Computed values

At the r²SCAN+rVV10 level, the reaction Hf(NMe2)4 → HfC8H24N4(H)* (in which the surface's O-H bond parts, with what it took from the surface in brackets; Hf(NMe2)4 = tetrakis(dimethylamido)hafnium) at a full inhibitor layer of butyl(dimethylamino)dimethylsilane (bound by SiMe2(nBu)(NMe2) + H* → SiC6H15* + C2H7N; 2.5 per nm²) on amorphous HfO2 surface with an OH density of 6.7 nm⁻² (simulation cell cross-section 1.19 nm²) (remark: not checked against measurements; one patch of a glass that a learned potential made) shows a transition-state energy referenced to the reactants at infinite separation of 0.60 eV and a transition-state energy relative to the adsorbed state of 1.33 eV. According to transition-state theory on optB88-vdW//r²SCAN+rVV10, the reaction [C5H7N2]* + Ru(tmm)(CO)3 → [C5H7N2]Ru(tmm)(CO)2* + CO (Ru(tmm)(CO)3 = tricarbonyl(trimethylenemethane)ruthenium) at a full inhibitor layer of 1,3-dimethylimidazol-2-ylidene (bound by IMe → C5H7N2* + ½ H2; 3.4 per nm²), less one molecule per cell, on clean TiN(100) (1.78 nm² supercell, gas pressure 10 Pa) (remark: not checked against measurements; from a constrained structure, not a true saddle; with estimated vibrations) has a base-10 logarithm of the unimolecular rate constant from the adsorbed state in s⁻¹ at 250 °C of -24.3. At the optB88-vdW//r²SCAN+rVV10 level, the reaction [C2H5O]* + Hf(NMe2)4 → NMe2* + [C2H5O]Hf(NMe2)3 (Hf(NMe2)4 = tetrakis(dimethylamido)hafnium) at a full inhibitor layer of ethanol (bound by EtOH + OH* → C2H5O* + H2O; 5.7 per nm²), less one molecule per cell, on model of the native oxide film on cobalt, wurtzite CoO(0001) with bridging OH at a surface density of 5.7 nm⁻² (simulation cell cross-section 1.40 nm²) (remark: not checked against measurements; from a constrained structure, not a true saddle; this method nearly closes the oxide's gap) shows a transition-state energy referenced to the reactants at infinite separation of 0.28 eV and a transition-state energy relative to the adsorbed state of 1.14 eV. According to transition-state theory on optB88-vdW//r²SCAN+rVV10, bis(ethylcyclopentadienyl)ruthenium adsorbed on a full inhibitor layer of CF3C2H4SH (bound by CF3C2H4SH → C3H4SF3* + ½ H2; 5.7 per nm²), less one molecule per cell, on clean Ru(0001) (1.57 nm² supercell, gas pressure 10 Pa) (remark: not checked against measurements; the reference layer relaxed to a lower form; with estimated vibrations) has a log10(equilibrium coverage) of the molecularly adsorbed species at 250 °C, as a fraction of sites and with reactions neglected of -6.0. At the optB88-vdW//r²SCAN+rVV10 level, the reaction O-H* + SiHCl3 → O-SiHCl2* + HCl on amorphous Al2O3 surface with an OH density of 7.2 nm⁻² (simulation cell cross-section 1.11 nm²) (remark: r2SCAN+rVV10 missed its lab check on barriers; a lower path may exist; an adduct forms first, over the path's highest saddle; one patch of a glass that a learned potential made; the slab has a lower form) shows a transition-state energy of an earlier step on adsorption (relative to the separated reactants) of -0.46 eV. According to transition-state theory on optB88-vdW//r²SCAN+rVV10, the reaction Ru(EtCp)2 → C14H17Ru* + H* (by C-H scission; Ru(EtCp)2 = bis(ethylcyclopentadienyl)ruthenium) on clean Cu(100) (1.01 nm² supercell, gas pressure 10 Pa) (remark: r2SCAN+rVV10 missed its lab check on sticking probabilities) has a log10 of the reverse rate constant in s⁻¹ at 250 °C of 4.9 and a log10 of the fraction of impinging molecules that react at 250 °C of -4.8. At the rev-vdW-DF2//r²SCAN+rVV10 level, the reaction O-H* + Ru(tmm)(CO)3 → O-Ru(CO)3(tmm·H)* (Ru(tmm)(CO)3 = tricarbonyl(trimethylenemethane)ruthenium) at a full inhibitor layer of phenol (bound by phenol + OH* → C6H5O* + H2O; 4.1 per nm²), less one molecule per cell, on amorphous SiO2 surface with an OH density of 4.1 nm⁻² (simulation cell cross-section 1.45 nm²) (remark: not checked against measurements; one patch of a glass that a learned potential made; the slab has a lower form) shows a reaction energy before product desorption, relative to the separated reactants of 1.45 eV. At the transition-state theory on r²SCAN+rVV10 level, the reaction HfCl4 → HfCl3* + Cl* at a full inhibitor layer of aniline (bound by aniline → C6H6N* + ½ H2; 2.4 per nm²) on clean Ta(110) (1.23 nm² supercell, gas pressure 10 Pa) (remark: not checked against measurements; an unconfirmed saddle; with estimated vibrations) shows an Arrhenius activation energy of the reaction from the adsorbed state at 250 °C of 0.67 eV, a log10 of the frequency factor for reaction of the adsorbed molecule in s⁻¹ at 250 °C of 13.1, a base-10 logarithm of the unimolecular rate constant from the adsorbed state in s⁻¹ at 250 °C of 6.7, a log10 of the reverse rate constant in s⁻¹ at 250 °C of 6.4 and a log10(r_fwd / s⁻¹) per site at 250 °C, reverse reaction neglected of 1.9. At the transition-state theory on rev-vdW-DF2//r²SCAN+rVV10 level, the reaction MoCl5 → MoCl5* (between the inhibitors) at a full inhibitor layer of butanethiol (bound by BuSH → C4H9S* + ½ H2; 6.1 per nm²), less one molecule per cell, on clean W(110) (1.48 nm² supercell, gas pressure 10 Pa) (remark: not checked against measurements; from a constrained structure, not a true saddle; the inhibitors move aside, over an unknown barrier; the reference layer relaxed to a lower form; the top may be a constrained point on the way into the layer; with estimated vibrations) shows a log10 of the reverse rate constant in s⁻¹ at 400 °C of -8.1 and a log10 of the fraction of impinging molecules that react at 400 °C of 0.0. According to transition-state theory on r²SCAN+rVV10, bis(hexafluoroacetylacetonato)copper adsorbed on amorphous Si3N4 with 4.3×10¹⁴ cm⁻² NH2 and 4.3×10¹⁴ cm⁻² NH (simulation cell cross-section 2.33 nm²) (remark: not checked against measurements; a lower, reacted state exists; one patch of a glass that a learned potential made; the slab has a lower form) has an Ea(molecular desorption, 250 °C) in the Arrhenius rate law of 1.61 eV, a log10 of the prefactor of molecular desorption in s⁻¹ at 250 °C of 18.9, a log10[k_des,mol (s⁻¹)] at 150 °C of -0.3, a log10[k_des,mol (s⁻¹)] at 250 °C of 3.4, a log10[k_des,mol (s⁻¹)] at 350 °C of 5.9 and a log10[k_des,mol (s⁻¹)] at 450 °C of 7.6. At the transition-state theory on rev-vdW-DF2//r²SCAN+rVV10 level, the reaction C2H3O2* + H2O → AcOH + OH* at a full inhibitor layer of acetic acid (bound by AcOH → C2H3O2* + ½ H2; 7.2 per nm²) on clean Pt(111) (1.67 nm² supercell, gas pressure 10 Pa) (remark: r2SCAN+rVV10 missed its lab check on layers' densities and losses; a higher saddle may lie on the way) shows a log10 of the reverse rate constant in s⁻¹ at 250 °C of 6.1 and a log10 of the fraction of impinging molecules that react at 250 °C of -6.6. According to optB88-vdW//r²SCAN+rVV10, the reaction MoF6 → MoF5* + F* on H/Ge(100)-(2×1) at one H per dimer atom (simulation cell cross-section 1.28 nm²) (remark: r2SCAN+rVV10 missed its lab check on barriers; a structure isn't fully relaxed; its electronic state is in doubt) has a transition-state energy referenced to the reactants at infinite separation of 0.87 eV.